HSE06 on r²SCAN geometries predicts that a Ga atom (bonded to 4 O; 3.12 Å from the defect) at interstitial H (charge +1; as a hydroxyl; nearest metals Ga at 2.4 Å, Ga at 2.6 Å, Zn at 2.6 Å, Zn at 2.9 Å and Ga at 3.0 Å) in low-density a-InGaZnO4 model with ρ = 5.53 g·cm⁻³ (remark: such values missed their lab check; a learned potential made the glass) has a NQCC C_Q for Ga-71 of 15.2 MHz.